GGA-PBE gives Co2LaGeSi(100) surface in I4mm (6.0 Å thick layer) a surface energy of 1.57 J m-2.

MACE-MPA-0 (machine-learned potential) gives Sn8AuPd(100) surface in C222 (6.6 Å thick layer) a surface energy of 0.41 J m-2.

r²SCAN predicts that AlIn2As2Sb(010) surface in Imm2 (8.6 Å thick layer) has a surface energy of 0.59 J m-2.

LDA predicts that NbTaSb2(100) surface in Imm2 (5.5 Å thick layer) has a surface energy of 1.92 J m-2.

MACE-MPA-0 (machine-learned potential) gives Al3Ru2(001) surface in I4/mmm (7.1 Å thick layer) a surface energy of 1.45 J m-2.

LDA gives TiP(11-20) surface in P63/mmc (8.6 Å thick layer) (remark: doubtful: it includes the strain energy of another functional's geometry) a surface energy of 2.13 J m-2.

LDA+U gives Cu2O(111) surface in Pn-3m (4.9 Å thick layer) (remark: doubtful: it includes the strain energy of another functional's geometry) a surface energy of 1.19 J m-2.

PET-OMat-S (machine-learned potential) predicts that Pt2GeSi(010) surface in Pmc21 (6.1 Å thick layer) has a surface energy of 1.44 J m-2.

PET-OMAD-S+D3(BJ) (machine-learned potential) gives Hg3S2Te(11-20) surface in P3m1 (6.4 Å thick layer) a surface energy of 0.40 J m-2.

GGA-PBEsol predicts that NbScSiGe(010) surface in Pmc21 (10.4 Å thick layer) has a surface energy of 2.36 J m-2.

GGA-PBE gives CuAu2(0001) surface in P-3m1 (13.4 Å thick layer) a surface energy of 0.59 J m-2.

PET-OMAD-S+D3(BJ) (machine-learned potential) predicts that the (11-20) surface of YScAlN3 in P3m1 (6.4 Å film) has a surface energy of 2.66 J m-2.